{"formula": "ordered Ga0.5Al0.5N", "sg": "P3m1, No. 156", "case": "neutral N monovacancy (site 6 of 6), supercell of 48 atoms", "xc": "GGA-PBEsol", "remark": "doubtful", "net spin moment of the cell [μB]": 0.125, "largest spin moment on one atom [μB]": 0.006}
{"formula": "Sb4SSe3I4", "sg": "Pm, No. 6", "case": "neutral Sb monovacancy (site 2 of 4), supercell of 24 atoms", "xc": "PBE+D3(BJ)", "remark": "doubtful", "net spin moment of the cell [μB]": 0.476, "largest spin moment on one atom [μB]": 0.060}
{"formula": "zinc-blende CdSe", "sg": "F-43m, No. 216", "case": "neutral Cd monovacancy, supercell of 32 atoms", "xc": "LDA", "net spin moment of the cell [μB]": 0.002, "largest spin moment on one atom [μB]": 0.000}
{"formula": "Cd2HgS3", "sg": "P3m1, No. 156", "case": "Cu on the Hg site, 1 in every 4 substituted", "xc": "HSE06", "remark": "doubtful", "net spin moment of the cell [μB]": 0.000, "largest spin moment on one atom [μB]": 0.000}
{"formula": "SnGe2Si3N8", "sg": "Pm", "case": "neutral Ge vacancy (site 2 of 2), 28-atom cell", "xc": "GGA-PBE", "remark": "doubtful: the moment doesn't fit the electron count, so bands are partly filled on this k-mesh", "net spin moment of the cell [μB]": 2.537, "largest spin moment on one atom [μB]": 0.550}
{"formula": "Mg4ZnO5", "sg": "C2/m", "case": "As substituting for O (next to 5 Mg and 1 Zn), 1 in 15", "xc": "GGA-PBEsol", "net spin moment of the cell [μB]": 0.999, "largest spin moment on one atom [μB]": 0.322}
{"formula": "ordered Sc0.5In0.5N", "sg": "R-3m, No. 166", "case": "neutral Sc monovacancy, supercell of 32 atoms", "xc": "GGA-PBE", "remark": "doubtful", "net spin moment of the cell [μB]": 0.242, "largest spin moment on one atom [μB]": 0.051}
{"formula": "ordered Mg0.5Zn0.5O", "sg": "R3m, No. 160", "case": "Ni on the Zn site, 1 in every 7 substituted", "xc": "PBE+U", "net spin moment of the cell [μB]": 2, "largest spin moment on one atom [μB]": 1.779}